Compound; Space group; Case; Theory; Remark; γ_surf [J/m^2]
α-arsenic tritelluride; C2/m; (100) facet, thickness t = 13.9 Å; DFT (PBEsol); doubtful: it includes the strain energy of another functional's geometry; 0.11